{"compound": "NiSi", "space_group": "Pnma", "system": "complex of substitutional Pt_Ni with off-centre C_Ni, structure type: MnP, supercell size: 96 sites", "method": "RPBE on rescaled r2SCAN geometries", "remark": "not checked against measurements; may include binding to the vacancy beside C; the interaction reaches far, so further shells and periodic images may matter", "binding energy (most stable structure identified, positive for attraction and negative for repulsion) [eV]": 0.260}
{"compound": "Zr in place of one Rh atom 1.2 Å below the Rh(110) surface", "method": "BEEF-vdW on rescaled rev-vdW-DF2 geometries", "remark": "the same calculation in rev-vdW-DF2 missed its lab check on pure metals", "substitutional formation energy E_form (Zr supplied by solid zirconium, Rh removed to solid rhodium) [eV]": -2.66, "energy of segregation from the corresponding site 5.2 Å deep to this site (negative if favorable) [eV]": -0.38}
{"compound": "bare Ta(110)", "system": "surface Ta atom (bonded to 10 Ta, and to Cl of the adsorbate; level with the adsorbate-free surface's top heavy atom; one of 7 alike) beside reacted MoCl5 (split into Mo (on Ta) and 5 × Cl (on Ta)), coverage 0.81 per nm²", "method": "PBEsol ΔSCF on r2SCAN+rVV10 geometries", "remark": "its lab check passed, but had no case like this; other products may be lower", "binding energy of the Ta 4f7/2 photoemission line (zero at the Fermi level, calibrated using one measured line) [eV]": 21.94, "ΔEB(Ta 4f7/2) relative to the substrate line [eV]": 0.37}
{"compound": "Al2Pt", "space_group": "Fm-3m", "system": "Ge substitutional on Pt (GePt), chemical-potential range limited by precipitation of the pure elements or by vacancies forming spontaneously, without other compounds as competing phases", "method": "r2SCAN", "remark": "not checked against measurements", "solution energy of Ge under Pt-rich conditions, relative to bulk Ge [eV]": 2.06, "solution energy of Ge under Al-rich conditions, relative to bulk Ge [eV]": -0.84}
{"compound": "amorphous oxide of In and Zn in the atomic ratio 1:5", "system": "Zn atom (bonded to 4 O and 1 H; to 4 O without the defect; 2.11 Å from the defect) at interstitial H (charge -1; as H on metal; nearest metals Zn at 1.7 Å, Zn at 1.7 Å, Zn at 2.1 Å, Zn at 2.6 Å and In at 3.1 Å)", "method": "r2SCAN", "remark": "not checked against measurements; a learned potential made the glass; usually not the lowest form at this charge; without the cell's charged background, about 0.2 eV higher per unit of positive charge; with the core hole its sign may differ", "Zn 1s binding energy shift without final-state effects, relative to the Zn average in the defect-free film [eV]": -0.25, "initial-state zinc 1s core-electron binding energy minus that of the same atom without the defect [eV]": -0.08}
{"compound": "alpha-phase Al2O3 with a clean exposed (1-102) plane", "system": "ordered monolayer of the amine C4H11N (R-NH2 → RNH2*, R = butyl), 2.74 molecules per square nanometre, with 2 in the computational cell", "method": "BEEF-vdW on rev-vdW-DF2 geometries", "remark": "this kind of calculation missed its lab check; such changes were mostly too negative", "coating-induced vacuum level shift without band bending [eV]": -1.85}
{"compound": "one additional Cl atom incorporated in an amorphous TiSi matrix", "system": "mean across supercells, quantum tunneling not included", "method": "PBEsol + harmonic transition-state theory on rescaled r2SCAN geometries and vibrations", "remark": "not checked against measurements; a site's energy may be too low, if the glass itself settled; a most stable site has a host atom moved to another place, and a lower one may have been missed; one hop may have a higher saddle; a saddle's energy may be too low, if the glass itself settled; an unconverged hop may be higher; for H in metallic glasses such barriers are mostly above the measured ones; a learned potential made the glass; may be off by several orders of magnitude", "log10 of the diffusion coefficient in m²/s at 25 °C": -52.8, "log10 of the diffusion coefficient in m²/s at 100 °C": -43.6, "log10 of the diffusion coefficient in m²/s at 400 °C": -27.3}
{"compound": "interstitial H in amorphous In-Ga-Zn oxide (In:Ga:Zn = 2:1:3)", "system": "162-atom sample no. 1", "method": "DD-PBE0", "remark": "a learned potential made the glass; the activation energy is too high, to judge by measurements", "long-range diffusion barrier relative to the most stable site, q = +1 [eV]": 1.36}
{"compound": "bare W(110)", "system": "band of the skeletal bend at CH bonded to two C and two W (mixed with the skeletal bend at C bonded to two C, N and two W; one mode per cell) at the reacting site after the step aniline → NHPh* + H* (aniline dissociates at a bond to H), 1.1 nm² cell", "method": "rev-vdW-DF2", "remark": "not checked against measurements; the product may have lower forms", "integrated IR absorption intensity per cell, polarised along the surface normal [km/mol]": 0.0}
{"compound": "α-quartz SiO2", "space_group": "P3221", "system": "Pb on Si's site, charge -1, spin 1/2, about C1 symmetry, nucleus: O with 1 Si at 1.58 Å and 1 Pb at 2.10 Å, 2.1 Å from the atom with the most spin", "method": "r2SCAN on HSE06 geometries", "¹⁷O quadrupolar coupling constant CQ [MHz]": -3.90, "Voronoi spin population of the atom [electrons]": 0.104}
{"compound": "Si vacancy plus 4 H atoms near the interface of Si4O5N2 on an Si(001) substrate", "system": "Si side of interface 1, d = 3.4 Å", "method": "r2SCAN", "remark": "one site in one model; a nearby site is lower; a lower state of another sort isn't counted; a broken-symmetry spin state; not checked against measurements", "binding energy (positive if bound) relative to 4 separate atoms of interstitial H 5.5 Å into the Si (Fermi level at the VBM of Si) [eV]": 7.04, "binding energy (positive if bound) relative to 4 separate atoms of interstitial H 5.5 Å into the Si (Fermi level at mid-gap of Si) [eV]": 8.56}
{"compound": "Al(N(CH3)2)3F adsorbed at the Al termination of D0₂₃ ZrAl3(110)", "method": "optB88-vdW//rev-vdW-DF2", "remark": "the same calculation in rev-vdW-DF2 missed its lab check", "formation energy w.r.t. Al(s) + CH4(g) + NH3(g) + HF(g) + H2(g) [eV]": -0.15}
{"compound": "hydroxylated monoclinic HfO2(001), with 7.6 bridging OH per nm²", "system": "N atom (bonded to N) of intact adsorbed N2O, coverage 0.95 per nm²", "method": "r2SCAN ΔSCF on r2SCAN+rVV10 geometries", "remark": "not checked against measurements", "initial-state component of the N 1s binding-energy shift with respect to N bonded to one other N in the free N2O molecule [eV]": 0.82}
{"compound": "β-Si3N4(0001) (6.0 NH2/nm², 6.0 NH/nm²)", "system": "surface N atom (bonded to 2 H and Si, and to Hf of the adsorbate; donating an H bond to N; level with the adsorbate-free surface's top heavy atom; one of 2 alike) beside the adsorbed product of the step Hf-N-H* + TiCl4 → Hf-N-TiCl3* + HCl (earlier: HfCl4 binds at N-H and loses Cl as HCl, then NH3 replaces the grafted group's Cl with NH2, releasing HCl (three times)), coverage 0.67 × 10¹⁴ cm⁻²", "method": "r2SCAN on r2SCAN+rVV10 geometries", "remark": "the product may have lower forms", "Bader charge on N in the ground state [e]": -1.65, "N Bader charge (core-hole state, incl. hole charge) [e]": -1.45, "range (max − min) of N 1s shifts over like atoms in the initial-state approximation [eV]": 0.29}
{"compound": "an O vacancy with added H near the interface of amorphous HfO2 on amorphous SiO2 (model 2)", "system": "0.3 Å into the amorphous HfO2 from interface 1", "method": "r2SCAN", "remark": "one site in one model; a metastable level in HSE06; the same calculation in HSE06 missed its lab check", "Fermi level above the amorphous HfO2 VBM at which charge states 0 and -1 have equal formation energy [eV]": 3.15}
{"compound": "adsorbate-free Co(0001)", "system": "surface Co atom (bonded to 9 Co, and to 2 C of the adsorbate; 0.2 Å above the adsorbate-free surface's top heavy atom) beside intact adsorbed Mo(C6H6)2, coverage 1.19 × 10¹⁴ cm⁻²", "method": "r2SCAN on r2SCAN+rVV10 geometries", "remark": "partly dissociated, with a bond stretched by over 18%", "Bader charge on Co in the ground state [e]": 0.14, "Co Bader charge (core-hole state, incl. hole charge) [e]": 0.02, "on-site spin magnetic moment μs of Co (ground state, no core hole) [μ_B]": 1.65, "m_spin at the Co site (core hole present) [μ_B]": 0.33}
{"compound": "reaction Ru(dmbd)(CO)3* → Ru(dmbd)(CO)2* + CO* on Al-terminated RuAl(100) precovered with 1.2 dmbd per nm²", "system": "1.61 nm² cell, dmbd: 2,3-dimethylbutadiene", "method": "rev-vdW-DF2", "remark": "this method missed its lab check on clean surfaces' barriers; the barrier may be far too high, as the path may not begin at the reactant's lowest pose; the saddle has no imaginary mode on a rigid slab; any barrier to entering the layer is left out", "ETS relative to the gas-phase reactant [eV]": -0.39}
{"compound": "a-Al2O3-coated a-In3GaZn2O8", "system": "Ga atom (bonded to 4 O at 1.85 to 1.92 Å; 2.8 Å from the defect's centre; 1.2 Å into the amorphous In3GaZn2O8 from the interface) at an O vacancy with added H (charge +1; 0.8 Å into the amorphous In3GaZn2O8 from the interface) in a stack", "method": "HSE06 ΔSCF", "remark": "atoms' shifts narrowly missed their lab check; one small model of the interface", "ΔEB(Ga 2p) referenced to the average line position inside the a-In3GaZn2O8 layer without the defect [eV]": 0.83}
{"compound": "N2H4* → NH2NH* + H* on EtCp-precovered Ru(10-15) (1.8 EtCp/nm²)", "system": "supercell area of 1.69 nm²", "method": "rev-vdW-DF2", "remark": "not checked against measurements", "reaction energy at infinite separation of the adsorbed species [eV]": -0.99}
{"compound": "Al2SbAs", "space_group": "P-4m2", "system": "interstitial P, an ordered alloy", "method": "G0W0 from r2SCAN + r2SCAN+rVV10 relaxation energies", "remark": "a lower state may be missing; spin-orbit coupling matters here, and is left out; not converged with the cell's size; not checked against measurements", "(0/+1) donor level above the valence band [eV]": 0.55, "(−1/0) acceptor level above the valence band [eV]": 0.87}
{"compound": "amorphous oxide of In and Zn in the atomic ratio 2:1", "system": "O atom (bonded to 3 In and 1 Zn; 3.51 Å from the defect) at interstitial H (charge +1; as a hydroxyl; nearest metals Zn at 2.4 Å, In at 2.5 Å, Zn at 2.5 Å, In at 2.9 Å and Zn at 3.1 Å)", "method": "HSE06 on r2SCAN geometries", "remark": "such values missed their lab check; a learned potential made the glass; the sign means little, as η is near 1", "electric quadrupole coupling constant C_Q of the O-17 nucleus [MHz]": -2.37}
{"compound": "NNb", "space_group": "P-6m2", "system": "bound C–vacancy pair, with the vacancy on the Nb site,, C adjacent to 1 N, with N of the host shifted off the regular lattice sites", "method": "r2SCAN", "remark": "rough, from a coarse k-mesh", "relaxation volume [Å^3]": -0.4}
{"compound": "HF2⁻ etching of the B–N bond of B(NH2)2–NHB(NH2)2 in water, a cluster representation of boron nitride", "system": "plus 3 explicit H2O, etchant conc. 1 M, proceeding associatively", "method": "LC-ωPBE-D3(BJ)/SMD//B3LYP-D4", "remark": "this method missed its lab check", "relative Gibbs energy of the pre-reactive complex (25 °C, separated reactants as zero) [kJ mol⁻¹]": 33.8, "relative Gibbs energy of TS1 (B-F formation, 25 °C, separated reactants taken as zero) [kJ mol⁻¹]": 63.2, "relative Gibbs energy of intermediate 1 (adduct, 25 °C, separated reactants = 0) [kJ mol⁻¹]": 1.9, "ΔG(separated reactants → adduct Int2) at 25 °C [kJ mol⁻¹]": 50.3, "free energy of adduct intermediate IM3 with respect to the isolated reactants at 25 °C [kJ mol⁻¹]": 30.7, "ΔG(isolated reactants → B–N cleavage TS4) at 25 °C [kJ mol⁻¹]": 51.5}
{"compound": "transition state of the gas-phase protolysis Ti(N(CH3)2)3Cp + HCOOH → Ti(N(CH3)2)3(HCOO) + CpH", "system": "singlet-state reaction", "method": "ωB97X-D3(BJ)", "r_H–C (forming bond) [Å]": 1.41, "Mayer bond index for the forming H-C bond": 0.46}